First-principles data

With TASK, we obtain for an Ir_Mo center (site 2 of 2) in α-NiMoO4 (1 in 4) (remark: doubtful: the moment doesn't fit the electron count, so bands are partly filled on this k-mesh) a cell spin magnetic moment of 7.668 Bohr magnetons and a largest atomic spin magnetic moment of 1.676 Bohr magnetons. With mBEEF, we obtain for Ga2 Pt7 Sn1 (#139) a calculated electronic band gap of 0.00 eV. With hybrid DFT (HSE06), we obtain for P substituting for As in IrAs3 (Im-3) (1 in 24) a substitutional energy of -0.15 eV. With rVV10, we obtain for ZrSn2Se6 (P-31m) (remark: doubtful: it relaxed to a cell whose proportions differ from the given one's by over 8%) a K0 of 34 GPa.